{"formula": "gaseous toluene", "case": "C atom (bonded to H and 2 C; the 2nd highest in binding energy of 3 such), free molecule", "xc": "r2SCAN ΔSCF on r2SCAN+rVV10 geometries", "C 1s core ionization energy (vacuum-level reference, calibrated using one measured peak) [eV]": 290.06, "C 1s binding energy shift relative to C bonded to 4 H in gas-phase CH4 [eV]": -0.78, "initial-state term of ΔEB(C 1s) relative to C attached to 4 H in CH4 gas [eV]": 0.59, "core-hole screening part of the C 1s CLS relative to C coordinated to 4 H in an isolated CH4 molecule [eV]": -1.37}
{"formula": "SiO2 (amorphous, Si-CH3 coverage 4.1 nm⁻²)", "case": "C atom (in a molecule with no bond to the surface; bonded to H and 2 C) of intact adsorbed hexafluoroacetylacetone (enol), surface coverage 0.69 nm⁻²", "xc": "HSE06 ΔSCF on r2SCAN+rVV10 geometries", "remark": "its lab check passed, but had no case like this; one small patch, and a learned potential made the glass; at best metastable, as a reacted form is lower", "C 1s core-level binding energy (CLBE, from the surface's pre-adsorption vacuum level, aligned to one measured peak) [eV]": 290.53}
{"formula": "bare CoSi2(111), ending in a Si-Co-Si trilayer", "case": "C atom (bonded to H, 2 C and Pt, and to Si of the surface) of intact adsorbed Pt(MeCp)Me3, coverage 0.91 per nm²", "xc": "r2SCAN ΔSCF on r2SCAN+rVV10 geometries", "remark": "its lab check passed, but had no case like this", "C 1s core-electron binding energy (CEBE) from EF on a scale anchored to one measured line [eV]": 284.82}
{"formula": "Ru(0001) surface with a 1/4 ML p(2×2) oxygen adlayer in hcp hollow sites", "case": "C atom (in C7H9Ru; bonded to 3 C and Ru) of the adsorbed product of the step Ru(EtCp)2 → Ru(EtCp)* + EtCp*, surface coverage 0.99 nm⁻²", "xc": "r2SCAN ΔSCF on r2SCAN+rVV10 geometries", "remark": "its lab check passed, but had no case like this; the product may have lower forms", "C 1s core-electron binding energy (CEBE) from EF on a scale anchored to one measured line [eV]": 284.91}
{"formula": "fluorinated (-111) facet of m-HfO2 (θ_F = 18.3 nm⁻²)", "case": "C atom (bonded to 2 H, C and S) of intact adsorbed EtSH, surface coverage 0.76 nm⁻²", "xc": "HSE06 ΔSCF on r2SCAN+rVV10 geometries", "remark": "its lab check passed, but had no case like this; the surface is metastable, as it has a lower form; a bond of the surface opens", "C 1s core-level binding energy (CLBE, from the surface's pre-adsorption vacuum level, aligned to one measured peak) [eV]": 291.58}
{"formula": "bare TiN(100)", "case": "C atom (bonded to 2 O, and to N of the surface) of intact adsorbed CO2, coverage 0.86 per nm²", "xc": "PBEsol ΔSCF on r2SCAN+rVV10 geometries", "remark": "its lab check passed, but had no case like this", "C 1s core-electron binding energy (CEBE) from EF on a scale anchored to one measured line [eV]": 288.00}
{"formula": "amorphous Si2N2O with 1.7 NH2, 3.4 OH and 3.4 NH per nm²", "case": "C atom (in C5HF6O2, which has no bond to the surface; bonded to H and 2 C) of reacted hexafluoroacetylacetone (enol) (split into C5HF6O2 (with no bond to the surface) and H (on N)), surface coverage 0.85 nm⁻²", "xc": "r2SCAN ΔSCF on r2SCAN+rVV10 geometries", "remark": "its lab check passed, but had no case like this; one small patch, and a learned potential made the glass; the surface is metastable, as it has a lower form; other products may be lower", "C 1s core-level binding energy (CLBE, from the surface's pre-adsorption vacuum level, aligned to one measured peak) [eV]": 288.99}
{"formula": "bare W(110)", "case": "C atom (bonded to H, 2 C and Ru, and to W of the surface; one of 2 alike) of intact adsorbed Ru(EtCp)2, coverage 0.88 per nm²", "xc": "r2SCAN ΔSCF on r2SCAN+rVV10 geometries", "remark": "its lab check passed, but had no case like this; partly dissociated, with a bond stretched by over 18%", "C 1s core-electron binding energy (CEBE) from EF on a scale anchored to one measured line [eV]": 284.46}
{"formula": "clean Ir(111) surface", "case": "C atom (in C14H17Ru; bonded to 3 C, and to Ir of the surface) of reacted Ru(EtCp)2 (split into C14H17Ru (on Ir) and H (on Ir)), surface coverage 0.98 nm⁻²", "xc": "RPBE ΔSCF on r2SCAN+rVV10 geometries", "remark": "its lab check passed, but had no case like this; other products may be lower", "C 1s core-electron binding energy (CEBE) from EF on a scale anchored to one measured line [eV]": 284.36}
{"formula": "clean Mo(110) surface", "case": "C atom (in CH3; bonded to 3 H, and to 3 Mo of the surface) of the adsorbed product of the step InMe3 → InMe2* + Me*, surface coverage 0.89 nm⁻²", "xc": "PBEsol ΔSCF on r2SCAN+rVV10 geometries", "remark": "its lab check passed, but had no case like this; the product may have lower forms", "C 1s core-electron binding energy (CEBE) from EF on a scale anchored to one measured line [eV]": 284.31}
{"formula": "gaseous bis(acetylacetonato)nickel (Ni(acac)2)", "case": "C atom (bonded to H and 2 C; one of 2 alike), free molecule", "xc": "r2SCAN ΔSCF on r2SCAN+rVV10 geometries", "remark": "its lab check passed, but lacked some of these elements", "C 1s core ionization energy (vacuum-level reference, calibrated using one measured peak) [eV]": 289.42, "C 1s binding energy shift relative to C bonded to 4 H in gas-phase CH4 [eV]": -1.42, "initial-state term of ΔEB(C 1s) relative to C attached to 4 H in CH4 gas [eV]": 0.19, "core-hole screening part of the C 1s CLS relative to C coordinated to 4 H in an isolated CH4 molecule [eV]": -1.61}
{"formula": "pristine p(2×2)-reconstructed Ge(100) with buckled dimers", "case": "C atom (bonded to H and 2 C; one of 3 alike) of intact adsorbed pyridine, surface coverage 0.78 nm⁻²", "xc": "r2SCAN ΔSCF on r2SCAN+rVV10 geometries", "remark": "less sure, as electrons probably drifted into a level that the hole pulls down", "C 1s core-level binding energy (CLBE, from the surface's pre-adsorption vacuum level, aligned to one measured peak) [eV]": 290.33}
{"formula": "beta-Si3N4 (0001) (clean surface)", "case": "C atom (in CH3; bonded to 3 H, and to Si of the surface; one of 3 alike) of reacted AlMe3 (split into Al (on N) and 3 × CH3 (on Si)), surface coverage 0.67 nm⁻²", "xc": "r2SCAN ΔSCF on r2SCAN+rVV10 geometries", "remark": "its lab check passed, but had no case like this; the surface is metastable, as it has a lower form; other products may be lower", "C 1s core-level binding energy (CLBE, from the surface's pre-adsorption vacuum level, aligned to one measured peak) [eV]": 289.43}
{"formula": "amorphous Al2O3 with 7.2 OH groups/nm²", "case": "C atom (bonded to O and 2 C; one of 2 alike) of intact adsorbed acetylacetone (enol), surface coverage 0.90 nm⁻²", "xc": "PBEsol ΔSCF on r2SCAN+rVV10 geometries", "remark": "one small patch, and a learned potential made the glass; the surface is metastable, as it has a lower form; less sure, as electrons probably drifted into a level that the hole pulls down", "C 1s core-level binding energy (CLBE, from the surface's pre-adsorption vacuum level, aligned to one measured peak) [eV]": 292.92}
{"formula": "Si(100)-(2×1), with one H on each dimer atom", "case": "C atom (in C7H7O; bonded to 2 H, O and C) of reacted benzaldehyde (turned into C7H7O (with H from the slab, on Si)), coverage 0.85 per nm²", "xc": "HSE06 ΔSCF on r2SCAN+rVV10 geometries", "remark": "its lab check passed, but had no case like this; other products may be lower", "C 1s core-level binding energy (CLBE, from the surface's pre-adsorption vacuum level, aligned to one measured peak) [eV]": 291.03}
{"formula": "gaseous N,N'-diisopropylacetamidine (HiPr-amd)", "case": "C atom (bonded to H, N and 2 C; C-N 1.45 Å, C-C 1.52 to 1.53 Å), free molecule", "xc": "PBEsol ΔSCF on r2SCAN+rVV10 geometries", "C 1s core ionization energy (vacuum-level reference, calibrated using one measured peak) [eV]": 290.87, "C 1s binding energy shift relative to C bonded to 4 H in gas-phase CH4 [eV]": 0.03}
{"formula": "clean Rh(111) surface", "case": "C atom (in C4H4S; bonded to H, C and S, and to Rh of the surface) of reacted thiophene (rearranged), surface coverage 1.01 nm⁻²", "xc": "RPBE ΔSCF on r2SCAN+rVV10 geometries", "remark": "its lab check passed, but had no case like this; other products may be lower", "C 1s core-electron binding energy (CEBE) from EF on a scale anchored to one measured line [eV]": 284.13}
{"formula": "clean Cu(111) surface", "case": "C atom (bonded to H, 2 C and Ru; one of 4 alike) of intact adsorbed tricarbonyl(1,3-cyclohexadiene)ruthenium, surface coverage 1.14 nm⁻²", "xc": "PBEsol ΔSCF on r2SCAN+rVV10 geometries", "remark": "its lab check passed, but had no case like this; at best metastable, as a reacted form is lower; a charge-transfer final state, so the main line may lie higher", "C 1s core-electron binding energy (CEBE) from EF on a scale anchored to one measured line [eV]": 284.85}